| formula | symmetry | functional | remark | result |
|---|---|---|---|---|
| Ruddlesden–Popper Sr$_3$Ti$_2$O$_7$ | I4/mmm | r2SCANh | - | computed least direct gap 3.49 eV; density 5.08 g/cm³; energy above competing phases -2 meV/atom |
| MgRu | P6$_3$/mmc | r2SCAN | the magnetic order is undecided | net magnetic moment 0.2 μB per atom |
| Cs$_2$BaMo$_2$O$_8$ | R$\bar{3}$m | r2SCAN+U | - | computed least direct gap 5.08 eV |
| Al$_2$TaO$_5$ | P1 | r2SCAN | - | density 6.71 g/cm³; energy above competing phases 70 meV/atom |
| BaPbZr2O6 | Imm2 | HSE06 | - | computed least direct gap 5.06 eV |
| Ag$_3$Cl$_2$F | I4/mmm | r2SCAN | - | formation energy -0.8 eV per atom |
| Th$_2$HfO$_6$(311) surface | Pbcn | r2SCAN | - | surface energy 1.1 J/m² |
| SrFeSiO$_4$ | Pnma | r2SCAN+U | - | density 4.13 g/cm³ |